Simulation summary

r2SCAN+rVV10 predicts that SrAgCuSiSe4 [#82] has a calculated band gap of 0.79 eV.

PBEsol gives Sr2NiGa5Si [Cmcm] a calculated band gap of 0.00 eV.

r²SCAN predicts that SrLa3SbSe4 [P-1] has a magnetic moment of 0.00 μB/atom.

r²SCAN gives Sr2LaTaO6 [#14] a shear modulus of 59 GPa and a Young's modulus of 155 GPa.

r2SCAN+U gives CuSO4 [#62] a formation energy of -1.33 eV/atom. Measurements on it find a formation enthalpy of -771.4 kJ/mol (chalcocyanite, 298.15 K).

r²SCAN predicts that MgPtSn2 [#44] has a volume of 24.6 Å³/atom.

HSEsol predicts that LaNiSb [F-43m] has a calculated band gap of 0.69 eV.

r²SCAN predicts that CrFeP2 [#31] has a calculated band gap of 0.00 eV.

r²SCAN predicts that Th4Zr3MoSb4 [#12] has a shear modulus of 40 GPa and a Young's modulus of 106 GPa.

r2SCAN+D4 gives CoTe2 [#164] a shear modulus of 24 GPa and a Young's modulus of 62 GPa.

r2SCAN+rVV10 predicts that FrNdPo2 [P63/mmc] has a volume of 44.4 Å³/atom.

r²SCAN gives BiRuO3F [#9] a shear modulus of 55 GPa and a Young's modulus of 137 GPa.

r2SCAN+rVV10 gives ZrSn2O4 [I4/mmm] a formation energy of -2.40 eV/atom.

r²SCAN predicts that BaMn3S4 [#205] has a formation energy of -1.38 eV/atom.

r²SCAN gives Bi2SnO6 [#163] a density of 8.13 g/cm³, an energy above competing phases of 53 meV/atom and a cohesive energy of 4.08 eV/atom.

r2SCAN+U gives Li2Fe3O5 [#63] a formation energy of -1.82 eV/atom.

r²SCAN gives Pd2MnGa [#139] a shear modulus of 38 GPa and a Young's modulus of 106 GPa.

r2SCAN+rVV10 gives Pt2ScInTe5 [#12] (no spin) a volume of 26.1 Å³/atom.

revTPSS predicts that TiFeRhGa [#216] has a density of 8.92 g/cm³ and a states at Fermi level of 0.06 per eV per atom.

r²SCAN gives Lu2RuO5 [#19] (remark: the magnetic order is undecided) a largest atomic moment of 1.11 μB, a magnetisation of 0.24 T and a lead of parallel spins over the best other order of 0.0 meV per magnetic atom.

r2SCAN+U predicts that La2CuFeO5 [#187] has a formation energy of -2.64 eV/atom.

r²SCAN gives CrRu2Rh2 [#139] a magnetic moment of 0.00 μB/atom.

r²SCAN predicts that Co2SiPN4 [#82] has a density of 4.95 g/cm³, an energy above competing phases of 53 meV/atom and a cohesive energy of 5.08 eV/atom.

DD-r2SCANH with spin-orbit coupling predicts that SrHgSb2O7 [#74] has a calculated band gap of 3.56 eV.